Computed values

formula  symmetry  system  functional  remark  result
akimotoite (MgSiO$_{3}$)  -  O interstitial (O$_{i}$)  r²SCAN with HSE06 band edges  further charges may be stable  emission FWHM at 300 K for hole capture in charge state -2 0.88 eV
o-SiP  -  Se-on-P substitution (SeP), 4a (0, 0.0, 0.64)  r²SCAN+rVV10 with HSE06 band edges  further charges may be stable  emission FWHM at 300 K for hole capture in charge state -1 0.50 eV
CuHgSeBr  Pmma  interstitial H  r²SCAN+rVV10 with HSE06 band edges  -  emission FWHM at 300 K for hole capture in charge state -1 0.26 eV
Ge$_{2}$ON$_{2}$  #36  C-on-N substitution (CN)  r²SCAN with HSE06 band edges  further charges may be stable  emission FWHM at 300 K for hole capture in charge state -1 0.57 eV
Al$_{2}$Ca$_{4}$Si$_{2}$O$_{11}$  #5  Ca monovacancy (VCa), 2a (0, 0, 0)  r²SCAN with HSE06 band edges  further charges may be stable  emission FWHM at 300 K for electron capture in charge state -1 0.74 eV
SnIn$_{2}$MgAs$_{4}$  #121  vanadium-on-Sn substitution  r²SCAN+rVV10 with HSE06 band edges  -  emission FWHM at 300 K for hole capture in charge state -1 0.19 eV
YSbSe$_{3}$  #11  Se monovacancy (VSe), site multiplicity 2, Wyckoff letter e, coordinates 0.42 0.25 0.34  r²SCAN+rVV10 with HSE06 band edges  further charges may be stable  emission FWHM at 300 K for electron capture in charge state +1 0.35 eV
SnCu$_{4}$P$_{10}$  #160  O-on-P substitution (OP), 9b (0.16, 0.84, 0.83)  r²SCAN with HSE06 band edges  further charges may be stable  emission FWHM at 300 K for hole capture in charge state -1 0.26 eV
Be2SnGeP4  I-4  Be vacancy, site 2c at 0 0.5 0.25  r²SCAN with HSE06 band edges  further charges may be stable  emission FWHM at 300 K for electron capture in charge state -1 0.25 eV
Sc$_{2}$Sr$_{3}$O$_{6}$  #139  Sr antisite on the Sc site (SrSc)  r²SCAN with HSE06 band edges  -  emission FWHM at 300 K for electron capture in charge state 0 0.68 eV
Al$_{4}$SbAs$_{3}$  #215  Sb antisite on the Al site (SbAl)  r²SCAN+rVV10 with HSE06 band edges  -  emission FWHM at 300 K for electron capture in charge state +2 0.27 eV
Ti$_{4}$Ag$_{2}$O$_{9}$  #12  Ti antisite on the Ag site (TiAg), Wyckoff site 4i, x = 0.02, y = 0, z = 0.38  r²SCAN with HSE06 band edges  further charges may be stable  emission FWHM at 300 K for hole capture in charge state +2 0.60 eV
double perovskite TaYSr$_{2}$O$_{6}$  -  Y antisite on the Sr site (YSr)  r²SCAN with HSE06 band edges  further charges may be stable  emission FWHM at 300 K for hole capture in charge state 0 0.68 eV
ZnTe  #216  Zr-on-Zn substitution (ZrZn)  DD-RSH-CAM  -  emission FWHM at 300 K for hole capture in charge state 0 0.23 eV
α-Al2O3  R-3c  Nb on Al's site  DD-RSH-CAM  -  emission FWHM at 300 K for electron capture in charge state +2 0.86 eV
AlGaP$_{2}$  #160  P interstitial (P$_{i}$)  r²SCAN with HSE06 band edges  -  emission FWHM at 300 K for electron capture in charge state 0 0.26 eV
zinc-blende CdS  #216  Ta interstitial (Ta$_{i}$)  DD-RSH-CAM  further charges may be stable  emission FWHM at 300 K for electron capture in charge state +4 0.37 eV
CuAu-ordered GaAlAs2  P-4m2  As on Ga's site  r²SCAN with HSE06 band edges  -  emission FWHM at 300 K for electron capture in charge state +1 0.23 eV
tetragonal zircon VBiO$_{4}$  #141  Fe-on-vanadium substitution (Fe$_{V}$)  r²SCAN with HSE06 band edges  further charges may be stable  emission FWHM at 300 K for electron capture in charge state +1 0.61 eV
4H-SiC  P63mc  Cr on C's site, site 2a at 0 0 0.19  DD-RSH-CAM  further charges may be stable  emission FWHM at 300 K for hole capture in charge state 0 0.39 eV
Ba$_{2}$Si$_{3}$O$_{8}$  #4  Al-on-Si substitution (AlSi), 2a (0.47, 0.53, 0.81)  r²SCAN with HSE06 band edges  -  emission FWHM at 300 K for electron capture in charge state 0 0.65 eV
tetragonal TiBaO$_{3}$  #99  Mo-on-Ba substitution (MoBa)  DFT-HSE06  By its imaginary polar vibration the perfect crystal would distort at 0 K, and these numbers are for the undistorted form  emission FWHM at 300 K for hole capture in charge state +3 0.63 eV
NbCa$_{2}$N$_{3}$  #15  N monovacancy (VN), site (0.14, 0.44, 0.06), multiplicity 8, Wyckoff letter f  r²SCAN with HSE06 band edges  further charges may be stable  emission FWHM at 300 K for hole capture in charge state +1 0.46 eV
Dy4Te3S4  C2/m  Te vacancy, site 4i at 0.37 0 0.63  r²SCAN+rVV10 with HSE06 band edges  further charges may be stable  emission FWHM at 300 K for hole capture in charge state -2 0.33 eV